Simulation summary

crystal	space group	system	functional	computed bandgap energy [eV]
ThCaF6	P-6m2	-	r²SCAN0	9.12
IrSeI	P63mc	-	hybrid DFT (HSE06)	1.35
WGaLuO6	P312	-	DD-r²SCANH with spin-orbit coupling	5.00
Ni5Ca2O12	P-1	-	DFT (PBEsol)	0.49
PdBaCsS7	Cm	-	hybrid DFT (HSE06)	1.94
Bi2LuLi3	I-42d	-	hybrid DFT (HSE06)	1.66
BeLi2P4O12	P-4	-	hybrid DFT (HSE06)	7.79
Na2SiB2O6	R-3m	-	hybrid DFT (HSE06)	4.97
KN3	R-3m	-	hybrid DFT (HSE06)	5.48
Pd4Eu2LaAs4	Pmmm	-	DFT (r2SCAN)	0.00
Ag6Mo2O7ClF3	P3m1	-	hybrid DFT (HSE06)	3.14
NaPt2Ga	P63/mmc	no spin	DFT (r2SCAN)	0.00